DFT results

* CdBi2S4 (R-3m), +1.5% uniaxial strain along [1-100]: MACE-MPA-0+D3(BJ) (machine-learned potential) energy relative to the unstrained cell 1.104 meV/atom, uniaxial stress, positive in tension 0.981 GPa
* Ba2GaNbO6 (Fm-3m): HSE energy of formation -2.81 eV per atom
* FeCoO4 (Imm2), on the lattice of FeIrO4: r²SCAN density of states within about 0.4 eV of the Fermi level 0.312 states/eV per atom, spin polarisation near the Fermi level 26.27 %, largest spin moment on one atom 3.366 μB
* ZrCd2Sb (I-4m2): r²SCAN lowest optical phonon at the zone centre (negative if imaginary) 74.03 cm⁻¹
* Cd2GeSiP4 (I-4): GGA-PBEsol hole mass (harmonic mean over directions) 0.234 m_e
* Pd3Co2In2 (C2/m), -1.5% biaxial strain in the (100) plane: GGA-PBEsol net moment 0.44 μB per atom
* BaAl2HfO6 (P4/mmm): MACE-MPA-0 (machine-learned potential) shear modulus (Hill average) 89.82 GPa, Young's modulus (Hill average) 231.0 GPa, elastic constant C11 274.1 GPa, elastic constant C12 174.1 GPa, elastic constant C13 106.6 GPa, elastic constant C33 298.3 GPa
* NaCuZrSe3 (Cmcm): SevenNet-0 (machine-learned potential) energy of formation -1.06 eV per atom
* SnPt3S8 (C2/m), +1.2% biaxial strain in the (100) plane: rev-vdW-DF2 hole mass (harmonic mean over directions) 0.644 m_e, energy relative to the unstrained cell 3.063 meV/atom, mean in-plane stress, positive in tension 2.098 GPa
* RhLiZnGa (Pm): HSE density of states within about 0.2 eV of the Fermi level 0.209 states/eV per atom
* YUO4 (P4/mmm), +2.4% biaxial strain in the (001) plane: rVV10+U (remark: doubtful) computed band gap 0.00 eV
* CuSn2Te3 (Immm), +2.4% uniaxial strain along [100]: r²SCAN volume 27.9 Å³ per atom